Computed values

Task: estimate the r²SCAN+rVV10 result for LiGa2SnSb (R3m, No. 160).
Answer: ΔE_f -0.2 eV atom⁻¹

Q: What does r2SCAN give for VNiGa (F-43m)?
A: The ΔE_f is -0.3 eV atom⁻¹.